With r2SCAN, we obtain for an In atom (bonded to 6 O; 2.69 Å from the defect) at interstitial H (charge +1; as a hydroxyl; nearest metals In at 2.5 Å, In at 2.7 Å, In at 2.7 Å, In at 2.9 Å and Ga at 2.9 Å) in amorphous phase of In-Ga-Zn-O with 3:2:1 cation stoichiometry (remark: not checked against measurements; a learned potential made the glass; without the cell's charged background, about 0.2 eV higher per unit of positive charge; with the core hole its sign may differ) an initial-state In 1s binding-energy shift (relative to its element's mean in the defect-free film) of -0.16 eV and an initial-state In 1s binding-energy shift (relative to the same atom without the defect) of 0.24 eV.

With r2SCAN, we obtain for an In atom (bonded to 5 O and 1 H; to 6 O without the defect; 2.18 Å from the defect) at an O vacancy holding one H (charge +1; as H on metal; the missing O was bonded to 3 In; nearest metals In at 2.0 Å, In at 2.2 Å, In at 2.5 Å, In at 3.2 Å and In at 3.7 Å) in In2O3 in the amorphous phase (remark: not checked against measurements; a learned potential made the glass; without the cell's charged background, about 0.2 eV higher per unit of positive charge; with the core hole its sign may differ) an initial-state In 1s binding-energy shift (relative to its element's mean in the defect-free film) of -0.04 eV and an initial-state In 1s binding-energy shift (relative to the same atom without the defect) of 0.31 eV.

Calculations on an In atom (bonded to 6 O; 3.45 Å from the defect) at an O vacancy holding two H (charge 0; as two H on metals; the missing O was bonded to 1 In and 3 Zn; nearest metals Zn at 2.1 Å, Zn at 2.1 Å, Zn at 2.3 Å, In at 2.3 Å and Zn at 3.2 Å) in indium zinc oxide (amorphous, 1 In per 3 Zn) with r2SCAN (remark: not checked against measurements; a learned potential made the glass; with the core hole its sign may differ) yield an initial-state In 1s binding-energy shift (relative to its element's mean in the defect-free film) of -0.15 eV and an initial-state In 1s binding-energy shift (relative to the same atom without the defect) of 0.03 eV.

With r2SCAN, we obtain for an In atom (with a share of the trapped electrons; neighbours O at 2.15 and 2.55 Å; H at 2.34 Å; nearest metal Zn at 2.95 Å; 2.34 Å from the defect) at an O vacancy holding one H (charge -1; as H on metal; the missing O was bonded to 1 In, 1 Ga and 1 Zn; nearest metals In at 2.2 Å, In at 2.6 Å, Ga at 3.3 Å, Zn at 3.6 Å and Ga at 3.8 Å) in amorphous phase of In-Ga-Zn-O with 2:1:1 cation stoichiometry (remark: not checked against measurements; a learned potential made the glass; it may ionize in a larger cell; metals trap two of the electrons, and in HSE06 such forms are almost never as stable as charge +1; includes a lasting rearrangement of the glass; without the cell's charged background, about 0.2 eV higher per unit of positive charge; with the core hole its sign may differ) an initial-state In 1s binding-energy shift (relative to its element's mean in the defect-free film) of 0.03 eV and an initial-state In 1s binding-energy shift (relative to the same atom without the defect) of 0.54 eV.

With r2SCAN, we obtain for an In atom (bonded to 5 O; 3.44 Å from the defect) at an O vacancy (charge 0; the missing O was bonded to 3 In and 1 Zn; nearest metals In at 1.5 Å, In at 2.0 Å, Zn at 2.8 Å, In at 2.8 Å and In at 3.3 Å) in amorphous InGaZnO4 of low density (5.24 g/cm³) (remark: not checked against measurements; a learned potential made the glass; with the core hole its sign may differ) an initial-state In 1s binding-energy shift (relative to its element's mean in the defect-free film) of -0.04 eV and an initial-state In 1s binding-energy shift (relative to the same atom without the defect) of -0.02 eV.

Calculations on an In atom (bonded to 5 O; 3.06 Å from the defect) at interstitial H (charge -1; as a hydroxyl; nearest metals Ga at 2.5 Å, In at 2.6 Å, In at 2.9 Å, Ga at 3.0 Å and In at 3.1 Å) in indium gallium oxide (amorphous, 3 In per 1 Ga) with r2SCAN (remark: not checked against measurements; a learned potential made the glass; metals trap two of the electrons, and in HSE06 such forms are almost never as stable as charge +1; without the cell's charged background, about 0.2 eV higher per unit of positive charge; with the core hole its sign may differ) yield an initial-state In 1s binding-energy shift (relative to its element's mean in the defect-free film) of 0.05 eV and an initial-state In 1s binding-energy shift (relative to the same atom without the defect) of 0.07 eV.

With r2SCAN, we obtain for an In atom (bonded to 4 O; 3.57 Å from the defect) at an O vacancy holding one H (charge +1; as H on metal; the missing O was bonded to 3 In; nearest metals In at 2.0 Å, In at 2.1 Å, In at 2.8 Å, In at 3.3 Å and In at 3.7 Å) in indium zinc oxide (amorphous, 2 In per 1 Zn) (remark: not checked against measurements; a learned potential made the glass; without the cell's charged background, about 0.2 eV higher per unit of positive charge; with the core hole its sign may differ) an initial-state In 1s binding-energy shift (relative to its element's mean in the defect-free film) of 0.42 eV and an initial-state In 1s binding-energy shift (relative to the same atom without the defect) of 0.01 eV.

Calculations on an In atom (bonded to 6 O; 2.53 Å from the defect) at interstitial H (charge -1; as a hydroxyl; nearest metals Ga at 2.3 Å, In at 2.5 Å, In at 2.7 Å, In at 2.9 Å and Zn at 3.2 Å) in amorphous In-Ga-Zn oxide (In:Ga:Zn = 2:2:1) with r2SCAN (remark: not checked against measurements; a learned potential made the glass; metals trap two of the electrons, and in HSE06 such forms are almost never as stable as charge +1; without the cell's charged background, about 0.2 eV higher per unit of positive charge; with the core hole its sign may differ) yield an initial-state In 1s binding-energy shift (relative to its element's mean in the defect-free film) of -0.27 eV and an initial-state In 1s binding-energy shift (relative to the same atom without the defect) of -0.02 eV.